Computed values

[r2SCAN] Li₂₀Sr₁₀GeSi₈O₄₀ (100) (P1): surface energy = 0.9 J/m2
[r2SCAN] Ti5N6 (C2/m), interstitial H: binding energy of one added H atom = -0.12 eV, volume that one added H atom takes up = 1.9 Å³, change of the cell's net moment with one H atom added = 0.00 μB
[r2SCAN] V₆SnO₁₂ (R-3) (remark: the magnetic order is undecided): magnetic moment = 0.5 μB/atom
[r2SCAN+rVV10] MnN₂O₆ (Pa-3): shear modulus = 9 GPa, Young's modulus = 25 GPa
[G0W0 with spin-orbit coupling] PdAg₂Cl₄ (Cmce): theoretical band gap = 2.5 eV
[r2SCAN, against HSE06's band edges] Ti₃Ca₄O₁₀ (Pbca), Cuᵢ: defect's deepest level, from the nearer band edge = 1.64 eV
[r2SCAN+rVV10] Zn₅CuS₅Cl (Pmc2₁): formation energy = -0.9 eV/atom
[r2SCAN] Ge7PoO16 (P2), (012) surface: surface energy = 0.8 J/m2
[r2SCAN] BaZnPO₄F (Cc): theoretical band gap = 5.1 eV
[r2SCAN+U+rVV10] MgCuTeSe₃O₁₀ (P1): formation energy = -1.2 eV/atom
[r2SCAN] TiV2Tc2 (P4/mmm), (001) surface: surface energy = 2.8 J/m2
[the study of a defect in HSE06 (with r2SCAN+rVV10's lattice and size correction)] Al4BiSb3 (I-42m), interstitial H: defect's donor level by HSE06, below the conduction-band bottom = 0.99 eV, defect's acceptor level by HSE06, above the valence-band top = 0.53 eV, defect's deepest level by HSE06, from the nearer band edge = 0.53 eV, formation energy of interstitial H⁺ at the valence-band top, from H2 gas, by HSE06 = 1.28 eV